{"formula": "solid Mg4(OiPr)4(Me)4", "case": "molecular crystal, sp. gr. P2/c, Z(primitive) = 2", "xc": "r²SCAN-D4//rev-vdW-DF2", "remark": "the same calculation in rev-vdW-DF2 missed its lab check on differences between like compounds; melting and decomposition are ignored; this method overstates metal-organics' vapor pressures, on average over tenfold", "log10 of the vapor pressure in Pa at 25 °C": -3.6, "log10 of the vapor pressure in Pa at 125 °C": 1.9, "log10 of the vapor pressure in Pa at 175 °C": 3.7, "log10 of the vapor pressure in Pa at 225 °C": 5.1, "temperature for a sublimation pressure of 1 Torr [K]": 404}
{"formula": "solid Fe(C5H4SiMe3)2 (C5H4SiMe3 has SMILES C[Si](C)(C)c1cc[cH-]c1)", "case": "molecular crystal, space group P21/c, 2 formula units per primitive cell", "xc": "r²SCAN+rVV10//rev-vdW-DF2", "remark": "the same calculation in rev-vdW-DF2 missed its lab check on differences between like compounds; melting and decomposition are ignored", "log10 of the vapor pressure in Pa at 25 °C": -2.0, "log10 of the vapor pressure in Pa at 50 °C": -0.5, "log10 of the vapor pressure in Pa at 100 °C": 2.0, "log10 of the vapor pressure in Pa at 150 °C": 3.8, "temperature for a sublimation pressure of 1 Torr [K]": 377}
{"formula": "Pt2(CO)2Cl4(cr)", "case": "molecular crystal, sp. gr. P42/m, Z(primitive) = 2", "xc": "PBE0-D4//rev-vdW-DF2", "remark": "the same calculation in rev-vdW-DF2 missed its lab check on differences between like compounds; melting and decomposition are ignored; this method overstates metal-organics' vapor pressures, on average over tenfold", "log10 of the vapor pressure in Pa at -25 °C": -0.9, "log10 of the vapor pressure in Pa at 25 °C": 2.0, "log10 of the vapor pressure in Pa at 75 °C": 4.0, "temperature for a sublimation pressure of 1 Torr [K]": 301}
{"formula": "solid Ru(C17H29)(CO)2H (C17H29 has SMILES CC(C)c1c[c-](C(C)C)c(C(C)C)c1C(C)C)", "case": "molecular crystal in C2/c with Z = 4 in the primitive cell, ordered approximant of a disordered structure", "xc": "PBE0-D4//rev-vdW-DF2", "remark": "the same calculation in rev-vdW-DF2 missed its lab check on differences between like compounds; melting and decomposition are ignored; this method overstates metal-organics' vapor pressures, on average over tenfold", "log10 of the vapor pressure in Pa at 25 °C": 1.0, "log10 of the vapor pressure in Pa at 75 °C": 3.4, "log10 of the vapor pressure in Pa at 125 °C": 5.1, "log10 of the vapor pressure in Pa at 175 °C": 6.5, "temperature for a sublimation pressure of 1 Torr [K]": 319}